formula & space group & theory & remark & result \\
\hline
Ba3Cu2ScInO5Te2 & C2/m & HSE06 & - & theoretical bandgap 1.62 eV \\
MnP-type nickel germanide & - & r2SCAN & - & mass per unit volume 8.20 g cm⁻³; E_hull (compound itself excluded from the hull) -38 meV atom⁻¹; cohesive energy per atom 4.52 eV per atom; N(EF) 0.29 per eV per atom \\
Na2TbAu2Te4 & C2/m & r2SCAN & - & E_f -0.88 eV per atom \\
(111)-oriented Ba4V2O8Te surface & I-42d & r2SCAN & perhaps lowered by a distortion & surface energy per unit area 0.51 J/m^2 \\
CsLaMgTe2S & Cmc2_1 & HSE06 & - & E_f -1.62 eV per atom \\
silicon dicarbodiimide (Si(CN2)2) & P-4n2 & r2SCAN & - & E_f -0.22 eV per atom \\
Al2SnS4 & I4 & r2SCAN & - & E_f -1.00 eV per atom \\
magnesium telluride (MgTe) & P-3m1 & a fit to the RPA's screening (on r²SCAN's bands) & - & screening wavenumber 1.10 Å⁻¹ \\